HgNdCsSe3 (Cmcm) by DEVSIM, from AMSET on HSE06's bands => on-state current of the n-type transistor 414 μA/μm
Hg3Tl2Se4 (C2/c) by DEVSIM, from AMSET on HSE06's bands => on-state current of the n-type transistor 578 μA/μm
Ho2CCl2 (R-3m), carriers: electrons, level: amset-hse06, length: 12, thickness: 3, oxide: 0.7, gates: 2, supply: 0.6, off: -8, mobility: 88.2, mass: 0.407, states mass: 2.26 by a transistor's simulation (drift-diffusion, with an input set by hand) (remark: with a chosen input) => on-state current of the n-type transistor 402 μA/μm, sub-threshold swing S of the n-type device 80 mV per decade, DIBL of the nFET 119 mV/V
Bi3YS6 (R-3) by DEVSIM, from AMSET on HSE06's bands (remark: with a gap too narrow to bar tunnelling) => on-state current of the n-type transistor 65.9 μA/μm